Calculated properties

According to PBEsol+DMFT, a (100)-oriented surface of NiAlNO [P4/nmm] (3.5 Å thick) has a max. long-lived d moment (PM state) of 0.223 μB and a largest instantaneous d-shell moment m_inst of 1.139 μB. According to PBEsol+DMFT, TiIrCoAl [P4mm] has a max. long-lived d moment (PM state) of 0.302 μB, a largest instantaneous d-shell moment m_inst of 1.565 μB and a m*/m_band of 1.373.